Simulation summary

Task: estimate the HISS result for a neutral N vacancy defect (Vac_{N}) (site 1 of 3) in WMo₅N₃ in P3m1 (periodic cell with 36 atoms).
Answer: density of states within about 0.4 eV of the Fermi level 0.433 states/eV per atom

Task: estimate the r2SCAN result for V₆CoRh in Pm3̄.
Answer: bulk modulus 230 GPa

Q: What does HSE06 give for a (112̄0) slab of CuIrS₂ in R3̄m (thickness t = 10.7 Å)?
A: The electron affinity is 4.61 eV.

Task: estimate the r2SCAN+rVV10 result for a neutral Al-on-Ni antisite defect (Al_{Ni}) in NbMoNi₂Al₄ in P4̄m2 (periodic cell with 32 atoms).
Answer: density of states within about 0.4 eV of the Fermi level 0.741 states/eV per atom

Task: estimate the TM result for Cu substituting for Mg (Cu_{Mg}) in MgZn₂Se₃ in I4̄m2 (20% Cu-doped).
Answer: net spin moment of the cell 0.911 μB and largest spin moment on one atom 0.279 μB

Task: estimate the vdW-DF-cx result for a (010) slab of thallic fluoride in Pnma (thickness t = 10.6 Å).
Answer: ionization potential 9.47 eV

Q: What does PBEsol give for Pb₃STe₂ in C2/m?
A: The volume is 30.6 Å³ per atom.

Q: What does r2SCAN+D3(BJ) give for niobium(IV) sulfide in R3̄m?
A: The lattice constant a is 3.370 Å, the lattice constant c is 18.13 Å, the density is 4.386 g/cm³, the mean distance to the nearest neighbour is 2.473 Å and the mean distance from Nb to its 6 nearest neighbours is 2.473 Å.
In experiments on NbS2 (phase not stated), the density is 4.4 g/cm³.

Q: What does BLYP give for Cd₆MgZnS₈ in Pm (remark: doubtful: it includes the strain energy of another functional's geometry)?
A: The energy of mixing from Cd3ZnS4 and Cd3MgS4 in the R3m structure is 0.345 meV/atom.

Task: estimate the r2SCAN+SOC result for Hf substituting for Y (Hf_{Y}) (next to 4 Al and 4 Zn) in Y₄ZnAl₃ in P4/mmm (6.25% Hf-doped).
Answer: density of states within about 0.4 eV of the Fermi level 0.561 states/eV per atom

Q: What does HSE06 give for a neutral Ti vacancy defect (Vac_{Ti}) in TiCuAl₆ in Cmmm (32 atoms per supercell, pure elements as reference) (remark: doubtful: it includes the strain energy of another functional's geometry)?
A: The defect formation energy is 2.66 eV.

Task: estimate the LDA result for C14 Laves phase KAg₂ (remark: doubtful: it includes the strain energy of another functional's geometry).
Answer: energy of formation 0.04 eV per atom

Q: What does PBEsol give for a (010) slab of LaAu₃Ge in Cm (thickness t = 6.5 Å)?
A: The work function is 3.74 eV.

Q: What does HSE06 give for a (100) slab of InAl₄PSb₄ in I4̄ (thickness t = 14.4 Å)?
A: The calculated smallest direct gap is 1.070 eV.

Task: estimate the PBEsol result for a (100) slab of Pd₂Au₂Bi in P4/mbm (thickness t = 7.2 Å) (remark: doubtful: the cells may differ in a second way, such as a distortion that only some of them made, so their differences needn't come from the stated change).
Answer: surface energy 0.93 J/m²

Task: estimate the BEEF-vdW result for Zr₂Nb₂Pd in I4/mmm (remark: doubtful: it includes the strain energy of another functional's geometry).
Answer: energy of formation -0.29 eV per atom